trigonal GdLa₂O₃ [P3̄m1], neutral vacant La site (Va_La) by DFT-r2SCAN => vacancy-induced change in total magnetic moment 0.00 Bohr magnetons
monoclinic Ti₁₀O₁₃ [C2/m] by r2SCAN, for its lowest face => γs 1.02 J/m2, work function 2.30 eV
A-Nd₂O₃ by the study of doping limits (r2SCAN, against HSE06's band edges) => EC − EF at the n-type doping limit -0.19 eV, Fermi-level limit for hole doping, measured upward from the top of the valence band 1.09 eV
monoclinic WV₈In₇O₂₈ [C2] by r2SCAN+U => modulus of rigidity 44 GPa, elastic modulus (E) 120 GPa
monoclinic BiLa₆Se₃ [P2₁/m] by DFT-HSE06 => computed bandgap 0.00 eV
Zn15PdO16 [P1], (-121) surface by DFT-r2SCAN => surface formation energy 1.07 J/m2
orthorhombic Sn₄AuK₃ [Pmmn] by DFT-r2SCAN => formation energy from the elements -0.39 eV/atom
monoclinic Ti₄Ca₃SrO₁₂ [Pm], neutral vacant Ti site (Va_Ti), Ti-rich regime by DFT-r2SCAN => E_f 13.68 eV
tetragonal Ga₂Cu₄Ca [P4₂/mnm] by DFT-r2SCAN => ρ 6.75 g cm⁻³, ΔE vs. competing phases 43 meV per atom, crystal binding energy relative to isolated atoms 3.55 eV/atom, DOS(EF) 0.39 per eV per atom
cubic GaCsO₂ [Fd3̄m], neutral vacant O site (Va_O), O-rich regime by DFT-HSE06 => E_f 4.25 eV
Ga7AlSb8 [F-43m] by DFT-HSE06 => cell volume per atom 28.9 Å³/atom
Hf5Rh3 [P63/mcm] by DFT-r2SCAN => formation energy from the elements -0.68 eV/atom
cubic Ga₂Zr₆O [Fm3̄m] by DFT-HSE06 => computed smallest direct band-gap energy Eg,dir 0.23 eV, computed band gap including spin-orbit coupling 0.14 eV
tetragonal Cu₂₇Se₂₀ [P4̄] by r2SCAN+rVV10 => formation energy from the elements -0.17 eV/atom
monoclinic Na₆Si₂Se₇ [C2/c] by r2SCAN+rVV10 => incompressibility 25 GPa
rhombohedral ReNa₂Br₆ [R3̄] by r2SCAN+rVV10 => incompressibility 15 GPa